r²SCAN gives CsBeCrF₆ (P2₁/m) a net magnetic moment μ of 0.00 μB/atom. GGA-PBE predicts that Mn₃Ni₆InGa₂ (P3̄m1) ((0001) in-plane biaxial strain of +2.4%, no out-of-plane cell relaxation) has a net magnetic moment μ of 1.05 μB/atom. r²SCAN gives PbCaRu₂O₆ (I4̄2m) a net magnetic moment μ of 0.40 μB/atom. MS2 gives LaFeCrO4 (R3m) (on the lattice of LuFeCrO4) a net magnetic moment μ of 0.71 μB/atom. PBE+U predicts that SrNbNi₄O₈ (P4/m) has a net magnetic moment μ of 0.38 μB/atom. HSE06 predicts that a sheet of H2FeO2 (+1% biaxial strain in its plane) has a net magnetic moment μ of 0.80 μB/atom. GGA-PBE gives orthorhombic CoSe2 (Pnnm) a net magnetic moment μ of 0.14 μB/atom. GGA-PBE predicts that TiCrN2 (P3m1) (-0.75% uniaxial strain along [0001]) has a net magnetic moment μ of 0.55 μB/atom. r²SCAN predicts that Ba4VTaO8 (C2/m) has a net magnetic moment μ of 0.12 μB/atom. GGA-PBE gives SrCo₂As₂ (I4/mmm) a net magnetic moment μ of 0.20 μB/atom. r2SCAN+rVV10 predicts that Fe₂CoNiB₂ (Pma2) has a net magnetic moment μ of 1.03 μB/atom. GGA-PBE predicts that PtAgRu₄ (P4/mmm) has a net magnetic moment μ of 0.48 μB/atom. revPBE predicts that CoNi₂Fe₂ (I4/mmm) has a net magnetic moment μ of 1.70 μB/atom. r²SCAN predicts that CoRh2O4 (Fd-3m) (+1% biaxial strain in the (001) plane) has a net magnetic moment μ of 0.00 μB/atom. r2SCAN+rVV10 gives TiNbCo₄ (Pmma) (under biaxial strain of +2.4% in the (010) plane) (remark: doubtful) a net magnetic moment μ of 0.85 μB/atom. GGA-PBEsol gives CdMnTe2 (Cm) (+0.75% biaxial strain in the (001) plane) a net magnetic moment μ of 0.00 μB/atom. rSCAN predicts that CrTiPSb (P3m1) (at 2 GPa) has a net magnetic moment μ of 0.72 μB/atom. PBE+D3(BJ) gives Mo₃ReS₆Se₂ (P6̄m2) (+1% uniaxial deformation along [11̄00]) a net magnetic moment μ of 0.04 μB/atom. PBE+U gives GdCu₃P₃ (P6₃/mmc) a net magnetic moment μ of 0.00 μB/atom. revTPSS gives Pb₂BiVO₆ (P4/mmm) (remark: not the ground state) a net magnetic moment μ of 0.10 μB/atom. r²SCAN gives Mo₂Co₃Pt₃ (Pmmm) a net magnetic moment μ of 0.61 μB/atom. LDA gives rutile MoO₂ (under 5 GPa pressure, initially in the rutile phase) a net magnetic moment μ of 0.41 μB/atom. r²SCAN predicts that Sr6V3MnO14 (Amm2) has a net magnetic moment μ of 0.17 μB/atom. GGA-PBEsol gives MnCr₂Te₄ (C2/m) a net magnetic moment μ of 0.22 μB/atom. r2SCAN+rVV10 predicts that Fe₈Co₇Ni (P4/mmm) (under biaxial strain of -3% in the (001) plane) has a net magnetic moment μ of 2.30 μB/atom. PBE+U gives V3Pb2O9 (Cc) a net magnetic moment μ of 0.07 μB/atom. GGA-PBE predicts that Hf₉MoMn₃P (P6₃/mmc) has a net magnetic moment μ of 0.00 μB/atom. GGA-PBEsol gives AgCrS₂ (R3̄m) (constrained to the AuCrS₂ lattice) a net magnetic moment μ of 0.00 μB/atom. r2SCAN+rVV10 gives YMn₂O₄ (C2/c) (remark: not the ground state) a net magnetic moment μ of 1.29 μB/atom. GGA-PBEsol gives VOTe (Cmmm) a net magnetic moment μ of 0.44 μB/atom. GGA-PBEsol gives Ba₂HgFeS₄ (P4/mmm) (under biaxial strain of +0.5% in the (110) plane) a net magnetic moment μ of 0.40 μB/atom. r²SCAN predicts that CaTiAsBr (Pmm2) (remark: doubtful: the run may have ended in a false, metastable or unconverged electronic or spin state) has a net magnetic moment μ of 0.09 μB/atom.